Simulation summary

We ran r2SCAN on ordered TiIrSi$_{0.25}$Ge$_{0.75}$ [Pm, monoclinic] and found that its mean atomic volume is 15 Å³/atom.

When a (1 0 0) slab of SrPdZnGa$_2$ [I$\bar{4}$m2, tetragonal] (4.4 Å slab) is calculated with r2SCAN, the density of states within about 0.2 eV of the Fermi energy is 0.548 states/eV per atom.

We ran HSE06 on a (0 0 1) slab of CsF$_2$ [I4/mmm, tetragonal] (10.7 Å slab) (remark: doubtful: it includes the strain energy of another functional's geometry) and found that its surface energy σ is 0.1 J m-2.

When Hg substituting for Al (site 4 of 6) in Al6P3AsSb2 [P3m1] (1 in 18) is calculated with PBE0, the calculated largest eigenvalue gap in the neighborhood of the Fermi level is 0.253 eV and the calculated ε(lowest unoccupied) − ε(highest occupied) is 0.000 eV.

When Ti$_9$In$_2$GaN$_3$ [P$\bar{3}$m1, trigonal] is calculated with PBEsol, the mean atomic volume is 14 Å³/atom.

We ran PBEsol on Ba$_2$PdS [Imma, orthorhombic] and found that its E$_{form}$ is -1.2 eV atom⁻¹.

We ran MACE-MPA-0 (machine-learned potential) on MgSc2Mn [P4/mmm] and found that its bulk modulus K is 38 GPa.

When the (100) surface of KAgF3 [Pnma] (12.3 Å film) is calculated with HISS, the density of states within about 0.2 eV of the Fermi energy is 0.183 states/eV per atom.

We ran r2SCAN+D3(BJ) on a (0 1 0) slab of SrCa$_5$Se$_6$ [C2/m, monoclinic] (18.9 Å slab) and found that its surface energy σ is 1.1 J m-2.

We ran LDA on the $\mathrm{W_{Co}}$ defect in B20 cobalt monosilicide [P2$_1$3, cubic] (on 1 of 16 sublattice sites) (remark: doubtful: it includes the strain energy of another functional's geometry) and found that its substitution energy E$_{sub}$ is 2.8 eV.

We ran r2SCAN on the $\mathrm{Nb_{Mo}}$ defect in MoRu$_5$ [Amm2, orthorhombic] (on 1 of 6 sublattice sites) and found that its density of states within about 0.4 eV of the Fermi energy is 0.851 states/eV per atom.

We ran r2SCAN+rVV10 on ZrVNi [Amm2, orthorhombic] and found that its density of states within about 0.4 eV of the Fermi energy is 1.095 states/eV per atom.

We ran OFR2 on the neutral $\mathrm{V_{Y}}$ defect in CaY$_2$Ag$_6$ [P6/mmm, hexagonal] (pure-element reservoirs, 27-atom supercell) (remark: doubtful: it includes the strain energy of another functional's geometry) and found that its defect formation energy is 2.5 eV.

We ran r2SCAN on ordered Mg$_{0.5}$Hg$_{0.5}$Te$_{0.25}$Se$_{0.75}$ [Pm, monoclinic] and found that its calculated E$_{gap}$ is 0.9 eV.

When Hf$_2$TiC$_2$ [C2/m, monoclinic] is calculated with PBEsol (remark: without LO-TO splitting), the maximum zone-center phonon frequency (no LO-TO splitting) is 651 cm⁻¹.

We ran optPBE-vdW on a 2D slab of Bi$_2$SbGaTe$_6$ and found that its ionization potential is 5.3 eV.